tetragonal F4Hf, absolute temperature 600 K
functional: DFT-r2SCAN
lattice thermal conductivity (a): 2.6 W/(m K)
lattice thermal conductivity (b): 2.6 W/(m K)
lattice thermal conductivity (c): 3.9 W/(m K)